Pb2Mg3SnS6 [P3m1] by PET-OMat-S (machine-learned potential) -> elastic constant C44 44.38 GPa, Poisson's ratio (Hill average) 0.258, longitudinal speed of sound in a polycrystal 4.596 km/s, transverse speed of sound in a polycrystal 2.624 km/s, elastic Debye temperature 310.3 K
CsCl-type HfRu by r²SCAN -> elastic constant C44 87.51 GPa, Poisson's ratio (Hill average) 0.280, longitudinal speed of sound in a polycrystal 5.085 km/s, transverse speed of sound in a polycrystal 2.812 km/s, elastic Debye temperature 364.4 K
tetragonal V2RuNi3 [P4/mmm] by PET-OMat-S (machine-learned potential) -> elastic constant C44 128.6 GPa, Poisson's ratio (Hill average) 0.314, longitudinal speed of sound in a polycrystal 6.087 km/s, transverse speed of sound in a polycrystal 3.168 km/s, elastic Debye temperature 460.3 K
Y2Pd6In [P-3m1] by SevenNet-0 (machine-learned potential) -> elastic constant C44 2.40 GPa, Poisson's ratio (Hill average) 0.457
rhombohedral ordered Hg0.25Cd0.75S [R3m] by PET-OMat-S (machine-learned potential) -> elastic constant C44 15.29 GPa, Poisson's ratio (Hill average) 0.348, longitudinal speed of sound in a polycrystal 3.808 km/s, transverse speed of sound in a polycrystal 1.839 km/s, elastic Debye temperature 206.8 K
trigonal RbNaPb2Sb2 [P3m1] by PBEsol -> elastic constant C44 12.39 GPa, Poisson's ratio (Hill average) 0.281, longitudinal speed of sound in a polycrystal 2.430 km/s, transverse speed of sound in a polycrystal 1.340 km/s, elastic Debye temperature 135.1 K
VCo4Ga3 [P4/mmm] by PET-OMat-S (machine-learned potential) -> elastic constant C44 99.60 GPa, Poisson's ratio (Hill average) 0.339, longitudinal speed of sound in a polycrystal 5.431 km/s, transverse speed of sound in a polycrystal 2.681 km/s, elastic Debye temperature 390.9 K
cubic VCu7 [Fm-3m] by PBEsol -> elastic constant C44 86.48 GPa, largest spin moment on one atom 2.035 μB, Poisson's ratio (Hill average) 0.352, longitudinal speed of sound in a polycrystal 5.126 km/s, transverse speed of sound in a polycrystal 2.449 km/s, elastic Debye temperature 360.1 K